Computed values

V_O in a TiN(001)/a-Al2O3/TiN(001) stack, 3-fold Al-coordinated site in a-Al2O3, 3.8 Å from the electrode's outermost plane at interface 1, 8.6×10¹³ cm⁻² / HSE (remark: one site in one model; includes a wider rearrangement of the stack; not checked against measurements) / scavenging energy to move this site's O into the electrode (negative if favourable) (on an inner site of the electrode's N, which is pushed towards the interface or into it) 5.51 eV